Computed values

At the LAK level, Hf2ZrSnO8 (Immm, #71) (remark: doubtful: it includes the strain energy of another functional's geometry) shows a ΔE_mix vs. Cmmm HfSnO4 and Cmmm HfZrO4 of 13.58 meV/atom.